DFT results

the decomposition of adsorbed MoO2 to adsorbed MoO and adsorbed O on silicon-terminated tetragonal MoSi2(112) with 16.9 extra silicon atoms preadsorbed per square nanometer (slab cell with a surface area of 1.24 nm²) was studied in rev-vdW-DF2 (remark: this method missed its lab check on clean surfaces' barriers; the layer has a lower arrangement that the search missed; the barrier may be far too high, as the path may not begin at the reactant's lowest pose; the surface itself rearranges; counts from the reactant's rearranged layer; the clean surface was searched harder than the layer; no saddle was found on the path), where its highest energy along the proposed pathway minus the clean-surface value, both relative to the gas phase equals -0.06 eV. Within rev-vdW-DF2, the bond-breaking step IrF6* → IrF5* + F* on aluminum-precovered iridium (111), 11.6 Al nm⁻² (slab cell with a surface area of 1.03 nm²) (remark: this method missed its lab check on clean surfaces' barriers; the surface itself rearranges; the search may have missed a lower arrangement of the layer; no saddle was found on the path; it binds differently on the clean surface; further bonds break past the saddle) is found to have a highest energy along the proposed pathway minus the clean-surface value, both relative to the gas phase of -4.70 eV.